Computed values

When an O atom (bonded to 1 In and 1 Ga; 2.79 Å from the defect) at an O vacancy holding one H (charge +1; as H on metal; the missing O was bonded to 4 Ga; nearest metals Ga at 1.9 Å, Ga at 2.2 Å, Ga at 2.3 Å, Ga at 2.5 Å and Ga at 3.3 Å) in a-In-Ga-O (cation ratio In:Ga = 1:5) is calculated with HSE06 on r2SCAN geometries (remark: such values missed their lab check; a learned potential made the glass), the ¹⁷O quadrupole coupling C_Q (eQV_zz/h) is 5.57 MHz.
When an O atom (bonded to 4 Zn; to 5 Zn without the defect; 2.56 Å from the defect) at an O vacancy (charge 0; the missing O was bonded to 1 Ga and 2 Zn; nearest metals Zn at 1.6 Å, Zn at 1.6 Å, Ga at 2.4 Å, Zn at 2.7 Å and Zn at 2.8 Å) in a-Ga-Zn-O (cation ratio Ga:Zn = 1:5) is calculated with r2SCAN (remark: such values missed their lab check; a learned potential made the glass), the ¹⁷O quadrupole coupling C_Q (eQV_zz/h) is -1.91 MHz and the quadrupole asymmetry parameter η is 0.16.
When an O atom (bonded to 2 Ga and 1 Zn; 2.20 Å from the defect) at an O vacancy (charge 0; the missing O was bonded to 3 Ga; nearest metals Ga at 1.6 Å, Ga at 1.7 Å, Ga at 2.1 Å, Zn at 2.8 Å and Ga at 3.0 Å) in a-Ga-Zn-O (cation ratio Ga:Zn = 5:1) is calculated with r2SCAN (remark: such values missed their lab check; a learned potential made the glass), the ¹⁷O quadrupole coupling C_Q (eQV_zz/h) is 4.60 MHz and the quadrupole asymmetry parameter η is 0.57.
When an O atom (bonded to 1 In and 3 Ga at 1.88 to 2.30 Å) in a-In-Ga-O (cation ratio In:Ga = 1:2) (sample 4, generated by quenching, no defect introduced) is calculated with r2SCAN (remark: such values missed their lab check; a learned potential made the glass), the ¹⁷O quadrupole coupling C_Q (eQV_zz/h) is 2.87 MHz and the quadrupole asymmetry parameter η is 0.72.